Simulation summary

formula; functional; remark; reaction enthalpy at 298 K [kJ/mol]; Gibbs energy of reaction at 100 °C and 1 bar [kJ/mol]; Gibbs energy of reaction at 200 °C and 1 bar [kJ/mol]; Gibbs energy of reaction at 300 °C and 1 bar [kJ/mol]; Gibbs energy of reaction at 400 °C and 1 bar [kJ/mol]
gas-phase abstraction by OH from Ir(EtCp)(CO)2, giving Ir(cyclo[C(CH2CH2)CHCHCHCH])(CO)2 and H2O; ωB97M-V//ωB97X-D3(BJ); this method missed its lab check on transition metals' reaction enthalpies; -65.9; -71.1; -72.8; -74.6; -76.5